First-principles data

| Compound | Symmetry | System | Functional | Remark | Result | expt. |
|---|---|---|---|---|---|---|
| pseudowollastonite-type barium metagermanate | C2/c | carriers: electrons | HSE06 with spin-orbit coupling where it matters, at 300 K | - | electron density-of-states effective mass (HSE06) 0.45 mₑ | - |
| RbKAgSeCl | P4/nmm | - | a fit to the RPA's screening (on r2SCAN's bands) | - | inverse screening radius 1.19 Å⁻¹ | - |
| hexagonal AlC2NbSc2 | P63/mmc | temperature: 1600 | PET-MAD corrected by r2SCAN, by classical dynamics at 300 K | - | αL(300 K) from MD with a DFT-corrected MLIP 9.2 10⁻⁶/K | - |
| Sc39N34 | P-3m1 | interstitial He | r²SCAN | - | binding energy (BE) of one additional He atom -1.96 eV; change in cell volume induced by one extra helium atom 4.4 Å3; change in total magnetic moment of the cell on adding one He atom 0.00 μB | - |
| Zr2Co5GeB2 | P4/mbm | - | r²SCAN | - | ρ_calc 8.24 g/cm³; formation energy ΔEcp relative to the most competing phases 85 meV per atom; cohesive energy per atom 5.57 eV/atom; density of states at the Fermi level 0.36 per eV per atom | - |
| monoclinic Ir3NiO6 | P2/m | - | r²SCAN | - | formation enthalpy -0.80 eV/atom | - |
| cubic zirconium monosilicide | Fm-3m | - | r²SCAN | - | ρ_calc 5.03 g/cm³; cohesive energy per atom 5.93 eV/atom; density of states at the Fermi level 0.197 per eV per atom | ZrSi (B27 orthorhombic, Pnma): density 5.56 g/cm³ |
| LuO(OH) | Pnma | - | HSE06 | - | calculated energy band gap 6.13 eV | - |
| monoclinic Mn5O16Sc3Ti4 | P2/m | - | r²SCAN | - | elastic shear modulus 58 GPa; Young's modulus E 155 GPa | - |
| cubic Hf2ReZn | Fm-3m | - | GGA-PBEsol | - | formation enthalpy -0.27 eV/atom | - |
| MnGa3Nb11WO36 | P1 | - | r²SCAN | - | average volume per atom 11.8 Å^3/atom | - |
| tetragonal HfO6Pb2(110) surface | P42/mnm | - | r2SCAN+rVV10 | - | semilocal ionization energy 7.88 eV; semilocal EA 6.72 eV | - |
| hexagonal KLi5Nb6O12 | P63/mmc | - | r²SCAN | - | elastic shear modulus 107 GPa; Young's modulus E 264 GPa | - |
| hexagonal Ge2Ni3 | P-6m2 | H interstitial defect (H_i) | r²SCAN | - | binding energy (BE) of one additional H atom -0.26 eV; change in cell volume induced by one extra hydrogen atom 3.9 Å3; change in total magnetic moment of the cell on adding one H atom 0.00 μB | - |
| rhombohedral Au2Pt3 | R-3m | - | r²SCAN | - | bulk modulus B 221 GPa | - |
| CsLiZn12Al2 | P-3m1 | - | r2SCAN+rVV10 | - | bulk modulus B 64 GPa | - |
| triclinic O17Pb12 | P-1 | - | r²SCAN | - | formation enthalpy -1.10 eV/atom | - |
| orthorhombic B2Fe2Ga | Cmmm | - | a learned potential, on slabs that it relaxed and DFT didn't | - | Wulff-averaged surface energy from slabs optimized by a machine learning interatomic potential without DFT relaxation 2.04 J/m²; relative area of the predominant {hkl} family on the equilibrium crystal shape (ECS), from MLIP-optimized slabs without DFT reoptimization 36 %; Wulff shape flatness (MLIP-relaxed slabs, no DFT relaxation) 1.06; elongation of the Wulff construction from slabs optimized with a machine learning interatomic potential but not with DFT 1.15; sphericity Ψ of the Wulff construction from slabs optimized with a machine-learned interatomic potential and not with DFT 0.94 | - |
| rhombohedral AlB6Ba6BiO18(3-2-12) surface | R-3 | against: Si | r2SCAN+rVV10 | about 0.6 eV less on a face of like energy | semilocal ionization energy 5.45 eV; semilocal EA 0.95 eV | - |
| CsCl-type LiPd | Pm-3m | - | r²SCAN | - | ρ_calc 7.26 g/cm³; formation energy ΔEcp relative to the most competing phases 23 meV per atom; cohesive energy per atom 3.23 eV/atom; density of states at the Fermi level 0.28 per eV per atom | - |
| tetragonal CdLi2Se4Si | I-4 | - | r²SCAN | - | magnetization M 0.00 Bohr magnetons per atom | - |
| hexagonal O7Pr3V | P63 | Ca substitutional on Pr (Ca_Pr) | derived from HSE06, and from the study of a defect (r2SCAN, against HSE06's band edges, with one trapped carrier's self-interaction removed) | 4f levels left out | depth of the dopant acceptor level from the nearest band edge 1.04 eV | - |
| triclinic AgBa4Mo5O20 | P-1 | - | r2SCAN+U | - | O vacancy formation energy E_vac at the surface -0.08 eV | - |
| monoclinic CaLa2O12W2Y2(11-2) surface | C2/m | - | r²SCAN | - | valence band maximum below the vacuum level 4.61 eV | - |
| orthorhombic Ag2Nb3Se6 | Pbcn | element: Ag, temperature: 600, vacancies: 0 | PET-MAD corrected by r2SCAN, by classical dynamics | - | log Ag tracer diffusivity (or upper bound) in the defect-free crystal at 600 K -4.75 log₁₀ of cm²/s; activation energy of silver self-diffusion in the defect-free crystal from molecular dynamics with a DFT-corrected interatomic potential 0.16 eV | - |
| Sn4SbTe2 | R3m | - | r²SCAN | - | magnetization M 0.00 Bohr magnetons per atom | - |
| orthorhombic CuKS4Y2 | Cmcm | - | r2SCAN+rVV10 | - | elastic shear modulus 36 GPa; Young's modulus E 90 GPa | - |
| monoclinic LuO6ScSr3 | C2 | - | r²SCAN | - | elastic shear modulus 53 GPa; Young's modulus E 135 GPa | - |
| rhombohedral GeLaO6ScSr | R3 | - | HSE06 | - | calculated energy band gap 6.25 eV | - |
| monoclinic CoGeO6Te | Cm | - | r2SCAN+U | - | formation enthalpy -1.45 eV/atom | - |
| Hf3SnO8 | P2 | - | r²SCAN | - | average volume per atom 12.2 Å^3/atom | - |
| rhombohedral Ni2ScZr2(11-20) surface | R-3 | spin polarization neglected | r²SCAN | - | workfunction 3.34 eV | - |